Calculated properties

An O atom (bonded to 2 Ga and 1 Zn; 3.02 Å from the defect) (the lower in coupling of 2 such) at an O vacancy holding two H (charge 0; as two H on metals; the missing O was bonded to 2 Ga and 1 Zn; nearest metals Ga at 1.8 Å, Ga at 2.1 Å, Zn at 2.1 Å, Ga at 3.5 Å and Zn at 3.7 Å) in amorphous ternary oxide containing gallium and zinc in a mole ratio of 1 to 1 was studied in r²SCAN (remark: such values missed their lab check; a learned potential made the glass), where its NQCC C_Q for ¹⁷O equals 4.48 MHz and its η_Q equals 0.81.
Within PBEsol ΔSCF on r2SCAN+rVV10 geometries, an I atom (bonded to 3 Pt of the surface; one of 2 alike) of reacted SiH2I2 (split into SiH (on Pt), H (on Pt) and 2 × I (on Pt)) on pristine platinum (111) substrate (coverage 0.94 per nm²) (remark: its lab check passed, but had no case like this; other products may be lower) is found to have an I 3d5/2 core-level binding energy (CLBE, Fermi-level reference, aligned to one measured peak) of 619.64 eV.